r²SCAN+rVV10 run on CrSiSe3 (R-3), T = 300 K finished: lattice thermal conductivity = 18 W/(m K), isotopically pure lattice thermal conductivity = 18 W/(m K), lattice thermal conductivity in 100 nm grains = 7.9 W/(m K), lattice thermal diffusivity = 10 mm²/s, isochoric heat capacity = 1.70 MJ/(m³ K), heat capacity weighted anharmonic linewidth percent of frequency = 0.56
r2SCAN meta-GGA run on sodium indium selenide (NaInSe2) (R-3m) finished: electronic permittivity = 6.48, ionic permittivity = 9.62, refractive index = 2.55, birefringence = 0.407, reflectance below the gap = 0.190, electronic polarisability = 14.9 Å³ per formula unit
HSE06 hybrid DFT run on strontium platinum oxide (Sr2Pt3O8) (C2/m) finished: electronic permittivity = 4.66, refractive index = 2.16, birefringence = 0.469, reflectance below the gap = 0.135, electronic polarisability = 24.1 Å³ per formula unit
r2SCAN meta-GGA run on UNa2Te2O10 (C2/m) finished: formation energy = -1.87 eV per atom